DFT results

According to r²SCAN, Ag2PdSnF8 (No. 2) has a volume of 15 Å³ per atom.

According to r²SCAN, Mg2SnTa2O8 (C2/c) has a formation energy of -2.8 eV per atom.

According to r²SCAN, LiBaMnS3 (No. 11) has a hole mass (along b) of 1.5 m_e, a hole mass (at 4° from c) of 1.9 m_e and a hole mass (at 4° from the normal to the bc plane) of 7.2 m_e.

According to r2SCAN+U+rVV10 shifted to the HSE06 gap, FeH10C8O12 (No. 2) has a refractive index at 589 nm (at 41° from b) of 1.50, a refractive index at 589 nm (at 41° from c) of 2.05 and a refractive index at 589 nm (at 50° from c) of 2.16.

According to r²SCAN, LuAlO3 perovskite has an electron mass (along a) of 0.75 m_e, an electron mass (along c) of 0.76 m_e and an electron mass (along b) of 0.82 m_e.

According to r²SCAN, Mg2TeSe (No. 123) has an energy above hull of 99 meV/atom, a cohesive energy of 3.22 eV/atom, a density of 4.50 g/cm³ and a formation energy with spin-orbit coupling of -1.163 eV/atom.

At the r²SCAN level, rocksalt NaF (No. 225) shows a mean Bader basin volume (Na) of 7.8 Å³ and a mean Bader basin volume (F) of 16.5 Å³.

According to r²SCAN, Sc3Au (No. 62) has an interband ε2 (0.5 eV) of 32, an interband ε2 (0.75 eV) of 32, an interband ε2 (1 eV) of 32, an interband ε2 (1.25 eV) of 28, an interband ε2 (1.5 eV) of 28 and an interband ε2 (2 eV) of 16.

According to r²SCAN, Sc2Pd4CuSn (No. 166) has a permittivity at 633 nm (ε1) of -2.9 and a permittivity at 633 nm (ε2) of 8.8.

At the r2SCAN+rVV10 level, K3NbSe4 (Pnma) shows an elastic constant (C44) of 7.6 GPa, an elastic constant (C55) of 8.1 GPa and an elastic constant (C66) of 8.9 GPa.

According to r²SCAN, NbCoRuZn (F-43m) has a log moment slope with log volume of 6.49 and a hydrostatic bulk modulus of 199 GPa.

According to r²SCAN, Mn4CoRu (No. 65) has an interband ε2 (0.5 eV) of 25, an interband ε2 (0.75 eV) of 32, an interband ε2 (1 eV) of 30, an interband ε2 (1.25 eV) of 31, an interband ε2 (1.5 eV) of 34 and an interband ε2 (2 eV) of 31.

At the r2SCAN with spin–orbit coupling level, Lu2Ti2O5Se2 (No. 139) shows a r2SCAN gap with the coupling of 0.32 eV.

At the r²SCAN level, Cu3Sb (No. 194) shows a states at Fermi level with spin-orbit coupling of 0.24 per eV per atom.

At the r²SCAN level, Li3GdP2 (P-3m1) shows an electron mass (in the ab plane) of 0.30 m_e and an electron mass (along c) of 0.67 m_e.

At the r²SCAN level, Pd7Au3In (No. 1) shows a mean Bader basin volume (Pd) of 15.6 Å³, a mean Bader basin volume (Au) of 17.5 Å³ and a mean Bader basin volume (In) of 14.3 Å³.

According to r2SCAN+rVV10, Cs2VAs2 (Ibam) has an electrons per atom (filled shells, Cs 5p) of 5.9, a band centre from the valence band top (filled shells, Cs 5p) of -9.49 eV, an electrons per atom (filled shells, V 3d) of 3.8, a band centre from the valence band top (filled shells, V 3d) of -1.49 eV, an electrons per atom (filled shells, As 4s) of 1.7 and a band centre from the valence band top (filled shells, As 4s) of -9.97 eV.

At the r²SCAN level, La3InSn3 (No. 12) shows a nearest neighbours (In–Sn) of 2.97 Å, a nearest neighbours (Sn–Sn) of 3.02 Å and a nearest neighbours (La–Sn) of 3.29 Å.

According to r²SCAN, Y3Pt4Si4 (No. 71) has a volume of 18 Å³ per atom.

According to r2SCAN+U+rVV10, CsCaMnCl5 (No. 15) has a Curie Weiss temperature of -0.95 K.

According to r²SCAN, LaNiGe (No. 187) has a nearest neighbours (Ni–Ge) of 2.38 Å and a nearest neighbours (La–Ni) of 3.22 Å.

According to r2SCAN+rVV10, CaSnAs (No. 129) has a nearest neighbours (Sn–As) of 2.55 Å and a nearest neighbours (Ca–As) of 2.96 Å.

At the r2SCAN+rVV10 level, K4ScPa3Te8 (No. 166) shows a formation energy of -1.2 eV per atom.

At the r²SCAN level, NbSbO4 (Pnna) shows an electron mass (along a) of 1.6 m_e, an electron mass (along b) of 1.8 m_e and an electron mass (along c) of 2.4 m_e.